crystal & symmetry & system & method & remark & result \\
\hline
baddeleyite (zirconium dioxide) & - & N_O, on the O site with 4 Zr neighbours at a mean 2.21 Å, net spin 1 μB at charge 0 and 0 μB at charge -1, in a metastable form at charge 0 & DD-r2SCAN & one charge is never the lowest (negative U); such values missed their lab check & relaxation energy (charge 0, from the geometry of charge -1) 1.13 eV; Huang Rhys factor (charge 0, from the geometry of charge -1) 28; effective phonon energy (charge 0, along the 0/-1 configuration coordinate) 35 meV; relaxation energy (charge -1, from the geometry of charge 0) 1.28 eV; Huang Rhys factor (charge -1, from the geometry of charge 0) 28; effective phonon energy (charge -1, along the 0/-1 configuration coordinate) 41 meV \\
4H-silicon carbide & - & P_C-C_i pair, on the quasi-cubic site of C, net spin 1 μB at charge +2 and 0 μB at charge +1, in a metastable form at charge +1 & HISS & the pair isn't bound at some charges; such values missed their lab check & relaxation energy (charge +2, from the geometry of charge +1) 0.59 eV; Huang Rhys factor (charge +2, from the geometry of charge +1) 12; effective phonon energy (charge +2, along the +2/+1 configuration coordinate) 46 meV; relaxation energy (charge +1, from the geometry of charge +2) 0.49 eV; Huang Rhys factor (charge +1, from the geometry of charge +2) 9.2; effective phonon energy (charge +1, along the +2/+1 configuration coordinate) 47 meV \\
bixbyite indium(III) oxide & - & Se_O, net spin 1 μB at charge +3 and 0 μB at charge +2, in a metastable form at charge +2 & r2SCAN & it has rearranged away from the named sites; one charge is never the lowest (negative U); such values missed their lab check & relaxation energy (charge +3, from the geometry of charge +2) 0.91 eV; Huang Rhys factor (charge +3, from the geometry of charge +2) 51; effective phonon energy (charge +3, along the +3/+2 configuration coordinate) 14 meV; relaxation energy (charge +2, from the geometry of charge +3) 1.14 eV; Huang Rhys factor (charge +2, from the geometry of charge +3) 61; effective phonon energy (charge +2, along the +3/+2 configuration coordinate) 16 meV \\
sapphire (aluminum oxide) & - & Zn_Al-H_i pair, net spin 0 μB at charge 0 and 1 μB at charge -1, in a metastable form at charge -1 & DD-r2SCAN & one charge is never the lowest (negative U); from an extrapolated curve; such values missed their lab check & relaxation energy (charge -1, from the geometry of charge 0) 4.74 eV \\
cubic boron nitride & F-43m, cubic & Fe_B, net spin 5 μB at charge 0 and 4 μB at charge -1 & DD-r2SCAN & such values missed their lab check & relaxation energy (charge 0, from the geometry of charge -1) 0.41 eV; Huang Rhys factor (charge 0, from the geometry of charge -1) 3.0; effective phonon energy (charge 0, along the 0/-1 configuration coordinate) 126 meV; relaxation energy (charge -1, from the geometry of charge 0) 0.42 eV; Huang Rhys factor (charge -1, from the geometry of charge 0) 3.0; effective phonon energy (charge -1, along the 0/-1 configuration coordinate) 128 meV \\
gallium nitride & - & As_N-B_Ga pair, net spin 0 μB at charge +2 and 1 μB at charge +1 & HSE06 & such values missed their lab check & relaxation energy (charge +2, from the geometry of charge +1) 0.74 eV; relaxation energy (charge +1, from the geometry of charge +2) 1.97 eV \\
aluminum nitride & - & As_Al, net spin 0 μB at charge 0 and 1 μB at charge -1 & HSE06 & one charge is never the lowest (negative U); such values missed their lab check & relaxation energy (charge 0, from the geometry of charge -1) 1.59 eV; Huang Rhys factor (charge 0, from the geometry of charge -1) 35; effective phonon energy (charge 0, along the 0/-1 configuration coordinate) 42 meV; relaxation energy (charge -1, from the geometry of charge 0) 1.42 eV; Huang Rhys factor (charge -1, from the geometry of charge 0) 42; effective phonon energy (charge -1, along the 0/-1 configuration coordinate) 30 meV \\
anatase (titanium dioxide) & - & Fe_Ti, net spin 4 μB at charge +2 and 3 μB at charge +1 & HISS & the same atoms are lower as another defect; the spin is unsure; a lower electronic state was found; such values missed their lab check & relaxation energy (charge +2, from the geometry of charge +1) 1.28 eV; Huang Rhys factor (charge +2, from the geometry of charge +1) 28; effective phonon energy (charge +2, along the +2/+1 configuration coordinate) 41 meV; relaxation energy (charge +1, from the geometry of charge +2) 1.35 eV; Huang Rhys factor (charge +1, from the geometry of charge +2) 27; effective phonon energy (charge +1, along the +2/+1 configuration coordinate) 46 meV \\
silicon & - & Cd_Si, net spin 1 μB at charge -1 and 0 μB at charge -2 & DD-r2SCAN & such values missed their lab check & relaxation energy (charge -1, from the geometry of charge -2) 0.11 eV; Huang Rhys factor (charge -1, from the geometry of charge -2) 5.1; effective phonon energy (charge -1, along the -1/-2 configuration coordinate) 22 meV; relaxation energy (charge -2, from the geometry of charge -1) 0.13 eV; Huang Rhys factor (charge -2, from the geometry of charge -1) 5.6; effective phonon energy (charge -2, along the -1/-2 configuration coordinate) 24 meV \\
ordered Hf0.5Zr0.5O2 & Pc, monoclinic & Si_Hf, net spin 0 μB at charge 0 and 1 μB at charge -1, in a metastable form at charge -1 & HSE06 & it has rearranged away from the named sites; from an extrapolated curve; such values missed their lab check & relaxation energy (charge -1, from the geometry of charge 0) 0.95 eV; Huang Rhys factor (charge -1, from the geometry of charge 0) 22 \\
germanium & - & P_Ge-P_Ge pair, net spin 0 μB at charge +2 and 1 μB at charge +1 & HISS & the pair isn't bound at some charges; such values missed their lab check & relaxation energy (charge +2, from the geometry of charge +1) 0.55 eV; Huang Rhys factor (charge +2, from the geometry of charge +1) 23; effective phonon energy (charge +2, along the +2/+1 configuration coordinate) 24 meV; effective phonon energy (charge +1, along the +2/+1 configuration coordinate) 17 meV \\
zincblende zinc sulphide & - & V_S, net spin 0 μB at charge +2 and 1 μB at charge +1 & HSE06 & one charge is never the lowest (negative U); such values missed their lab check & relaxation energy (charge +2, from the geometry of charge +1) 1.11 eV; Huang Rhys factor (charge +2, from the geometry of charge +1) 87; effective phonon energy (charge +2, along the +2/+1 configuration coordinate) 12 meV; relaxation energy (charge +1, from the geometry of charge +2) 0.94 eV; Huang Rhys factor (charge +1, from the geometry of charge +2) 71; effective phonon energy (charge +1, along the +2/+1 configuration coordinate) 12 meV \\
zinc-blende GaAs & F-43m & Be on Ga's site next to a vacancy of Ga, net spin 0 μB at charge 0 and 1 μB at charge -1, in a metastable form at charge -1 & DD-r2SCAN & the same atoms are lower as another defect; the spin is unsure; may be a broken-symmetry spin state; from an extrapolated curve; such values missed their lab check & relaxation energy (charge 0, from the geometry of charge -1) 0.17 eV; Huang Rhys factor (charge 0, from the geometry of charge -1) 17 \\
cadmium telluride & - & Te_i, net spin 1 μB at charge +1 and 0 μB at charge 0 & HISS & such values missed their lab check & relaxation energy (charge +1, from the geometry of charge 0) 0.28 eV; Huang Rhys factor (charge +1, from the geometry of charge 0) 61; effective phonon energy (charge +1, along the +1/0 configuration coordinate) 4 meV; relaxation energy (charge 0, from the geometry of charge +1) 0.35 eV; Huang Rhys factor (charge 0, from the geometry of charge +1) 37; effective phonon energy (charge 0, along the +1/0 configuration coordinate) 9 meV \\
monoclinic HfO2 & P21/c & La on Hf's site next to Zr on Hf's site, net spin 3 μB at charge +2 and 2 μB at charge +1 & DD-r2SCAN & from an extrapolated curve; such values missed their lab check & relaxation energy (charge +2, from the geometry of charge +1) 1.10 eV; Huang Rhys factor (charge +2, from the geometry of charge +1) 35 \\
zinc-blende ZnSe & F-43m & Au on Zn's site, net spin 2 μB at charge +1 and 1 μB at charge 0 & DD-r2SCAN & from an extrapolated curve; such values missed their lab check & relaxation energy (charge +1, from the geometry of charge 0) 0.21 eV; Huang Rhys factor (charge +1, from the geometry of charge 0) 25 \\
molybdenite (molybdenum disulphide) & P6_3/mmc, hexagonal & H_i, net spin 1 μB at charge 0 and 0 μB at charge -1 & HSE06 & such values missed their lab check & relaxation energy (charge 0, from the geometry of charge -1) 0.10 eV; Huang Rhys factor (charge 0, from the geometry of charge -1) 4.6; effective phonon energy (charge 0, along the 0/-1 configuration coordinate) 21 meV; relaxation energy (charge -1, from the geometry of charge 0) 0.13 eV; Huang Rhys factor (charge -1, from the geometry of charge 0) 5.0; effective phonon energy (charge -1, along the 0/-1 configuration coordinate) 27 meV \\
zincblende boron phosphide & F-43m, cubic & Ir_B & r2SCAN with HSE06 band edges & unreliable, as a larger cell changes the relaxation energy greatly & relaxation energy (electron capture at charge +1) 0.29 eV; mean phonon energy (electron capture at charge +1) 45 meV \\
zinc-blende SiGe & F-43m & vacancy of Ge next to interstitial H, an ordered alloy, net spin 0 μB at charge -1 and 1 μB at charge -2 & DD-r2SCAN & the same atoms are lower as another defect; the spin is unsure; such values missed their lab check & relaxation energy (charge -1, from the geometry of charge -2) 0.18 eV; Huang Rhys factor (charge -1, from the geometry of charge -2) 14; effective phonon energy (charge -1, along the -1/-2 configuration coordinate) 13 meV; relaxation energy (charge -2, from the geometry of charge -1) 0.14 eV; Huang Rhys factor (charge -2, from the geometry of charge -1) 13; effective phonon energy (charge -2, along the -1/-2 configuration coordinate) 11 meV \\
α-quartz silica & P3_221, trigonal & V_O-V_O pair, net spin 0 μB at charge +2 and 1 μB at charge +1 & DD-r2SCAN & one charge is never the lowest (negative U); an unsure charge correction; such values missed their lab check & relaxation energy (charge +2, from the geometry of charge +1) 1.74 eV; Huang Rhys factor (charge +2, from the geometry of charge +1) 45; effective phonon energy (charge +2, along the +2/+1 configuration coordinate) 33 meV; relaxation energy (charge +1, from the geometry of charge +2) 1.81 eV; Huang Rhys factor (charge +1, from the geometry of charge +2) 38; effective phonon energy (charge +1, along the +2/+1 configuration coordinate) 42 meV \\
indium phosphide & - & Ag_In, net spin 1 μB at charge -1 and 0 μB at charge -2 & r2SCAN & such values missed their lab check & relaxation energy (charge -1, from the geometry of charge -2) 0.09 eV; Huang Rhys factor (charge -1, from the geometry of charge -2) 6.4; effective phonon energy (charge -1, along the -1/-2 configuration coordinate) 11 meV; relaxation energy (charge -2, from the geometry of charge -1) 0.10 eV; Huang Rhys factor (charge -2, from the geometry of charge -1) 6.7; effective phonon energy (charge -2, along the -1/-2 configuration coordinate) 12 meV \\
trigonal Te & P3121 & interstitial P & r2SCAN+rVV10 with HSE06 band edges & an unsure finite-size correction; a lower state may be missing; a charge may not be stable; unreliable, as a larger cell changes the relaxation energy greatly; this method missed its lab check on levels & relaxation energy (hole capture at charge 0) 0.21 eV; mean phonon energy (hole capture at charge 0) 8 meV \\
β-Ga2O3 & C2/m & P on O's site, on the O site with 4 Ga neighbours at a mean 2.01 Å, net spin 0 μB at charge +5 and 1 μB at charge +4 & HSE06 & it has rearranged away from the named sites; the same atoms are lower as another defect; one charge is never the lowest (negative U); an unsure charge correction; such values missed their lab check & relaxation energy (charge +5, from the geometry of charge +4) 2.32 eV; Huang Rhys factor (charge +5, from the geometry of charge +4) 40; effective phonon energy (charge +5, along the +5/+4 configuration coordinate) 56 meV; effective phonon energy (charge +4, along the +5/+4 configuration coordinate) 34 meV \\
C & Fd-3m & Li on C's site, net spin 1 μB at charge -2 and 0 μB at charge -3 & DD-r2SCAN & an unsure charge correction; such values missed their lab check & relaxation energy (charge -2, from the geometry of charge -3) 0.18 eV; Huang Rhys factor (charge -2, from the geometry of charge -3) 2.3; effective phonon energy (charge -2, along the -2/-3 configuration coordinate) 78 meV; relaxation energy (charge -3, from the geometry of charge -2) 0.22 eV; Huang Rhys factor (charge -3, from the geometry of charge -2) 2.3; effective phonon energy (charge -3, along the -2/-3 configuration coordinate) 94 meV \\